* (10-11) UBi2O6 surface (P-3m1), 9.5 Å thick film: HSE06 ionization potential (IP) 6.44 eV
* (110) Ba2Hf3O8 surface (C2/m), 11.4 Å thick film: AM05 electron affinity 0.79 eV
* Ta3MoC4 (Pm-3m): PBEsol formation energy per atom -0.49 eV atom⁻¹
* Mg5Rh2Pt (Pbam), Ni_Pt, 1 in every 4 substituted: PBEsol DOS within ~0.4 eV of E_F 0.404 states/eV per atom
* inverse Heusler Fe2CoGe: PBEsol B_0 226 GPa
* Al2GeTe (I-42d): HSE06 calculated minimum direct band gap 1.638 eV, hole conductivity effective mass (directional harmonic mean) 0.228 m₀
* InSnSb (P3m1): LDA DOS within ~0.4 eV of E_F 0.420 states/eV per atom
* (11-20) BaGeOsO6 surface (P312), 10.3 Å thick film: MACE-MPA-0 (machine-learned potential) γ_surf 0.48 J/m²
* Ca5GaGe2 (I4/mcm), In_Ga, 1 in every 4 substituted: LDA (remark: doubtful: the average over energy may be far from the value at the Fermi level itself, and can even change the other way) DOS within ~0.4 eV of E_F 0.638 states/eV per atom
* Fe3Co2Ni5 (P2/m): PBEsol DOS within ~0.4 eV of E_F 0.926 states/eV per atom, spin polarization near the Fermi level -54.38 %, maximum local spin moment 2.596 μB
* Y2O2BrI (P4mm), sheet, 2 layers: HSE06+D3 cleaving energy 0.19 J/m²
* WMoSi2 (P4mm), Mn_Mo, 1 in every 8 substituted: MACE-MPA-0 (machine-learned potential) substitutional energy 0.24 eV
* Ir7Zn (Fm-3m), neutral Ir-on-Zn antisite, 32-atom cell: SCAN+rVV10 (remark: doubtful) DOS within ~0.4 eV of E_F 0.800 states/eV per atom
* RhPd4Ni4, (100) slab, around 8 Å in thickness, indices relative to the ordered structure's axes, outermost Ni exchanged for Pt: HSE06 DOS within ~0.2 eV of E_F 0.413 states/eV per atom, spin polarization near the Fermi level -56.41 %, maximum local spin moment 1.320 μB
* TaPtSe3Te (Cm), freestanding sheet, 2L: MS0 (remark: doubtful) WF 4.30 eV
* Dy3PdIn5 (P-62m): PBEsol theoretical density 9.065 g cm⁻³, ⟨d_NN⟩ 2.911 angstrom, average distance from Dy to its 11 nearest neighbors 3.305 angstrom
* Mg2HfSnO6 (R3), substitutional vanadium on the Hf site, 1 in every 4 substituted: r²SCAN net spin magnetisation per cell 1 μB, maximum local spin moment 0.886 μB
* Cu2GaAlSe4 (I-42m), Cd substituting for Al, 1 in 5: HSE06 substitutional energy 1.61 eV
* Ag8InGa2 (Cm): r²SCAN V/N 17.5 Å3/atom
* (100) Co2Pt2Ni3 surface (C2/m), 4.0 Å thick film: HSE06 DOS within ~0.2 eV of E_F 0.274 states/eV per atom, spin polarization near the Fermi level -23.05 %
* Sr3Pd7Si2 (C2/m), Ga substituting for Si, 1 in 6: r²SCAN substitutional energy 0.10 eV
* K3Ta2PbO9 (P-3m1), neutral K vacancy (site 1 of 2), 30-atom cell: mBEEF DOS within ~0.4 eV of E_F 0.573 states/eV per atom
* Cu3Ge (Pm-3m): PET-MAD-S 1.6 (machine-learned potential) V/N 12.4 Å3/atom
* BeH2 (I-42d), (110) surface, 8.3 Å film: PBEsol+D3 ionization potential (IP) 7.35 eV